First-principles data

Compound	Symmetry	System	Method	Remark	Result	observed
Ni2GeO4	Fd-3m	-0.75% biaxial strain in the (001) plane	r2SCAN meta-GGA	-	hole mass (harmonic mean over directions) 1.529 m_e; largest spin moment on one atom 1.657 μB; energy relative to the unstrained cell 1.267 meV/atom; mean in-plane stress, positive in tension -2.489 GPa	unstrained Ni2GeO4 (cubic, Fd-3m): ordered moment = 2.2 μB (for Ni, 4.2 K)
WTa2Ge2Si4	C2	-	DFT (PBEsol)	doubtful: it includes the strain energy of another functional's geometry	formation energy -0.37 eV per atom	-
InAlP2	P-4m2	-	GW (G0W0 from PBE)	-	calculated smallest direct gap 2.280 eV	Al0.5In0.5P (alloy, F-43m): smallest direct gap = 2.61 eV (film, 6e+17 carriers per cm³, p-type cladding layer in laser structure, photoreflectance)
Sn3S2Se	P-3m1	-	DFT (PBEsol)	-	density 5.631 g/cm³; mean distance to the nearest neighbour 2.892 Å; lattice constant a 4.112 Å; lattice constant c 10.05 Å; mean distance from the Sn site to its 6 nearest neighbours 2.906 Å	-
ZrSn3S4Se4	P3m1	-	HSEsol	-	calculated band gap 0.76 eV	-
Na2AuAgZn2	P-6m2	-	DFT (PBEsol)	-	calculated band gap 0.00 eV	-
CoCu	P3m1	-0.75% (0001) biaxial strain	MACE-MPA-0 (machine-learned potential)	-	energy relative to the unstrained cell 1.540 meV/atom; mean in-plane stress, positive in tension -2.942 GPa	-
CsSnBrI2 perovskite	P4/mmm	biaxially strained by +1.5% in the (001) plane, cell otherwise fixed	rev-vdW-DF2	-	mean in-plane stress, positive in tension 0.633 GPa	-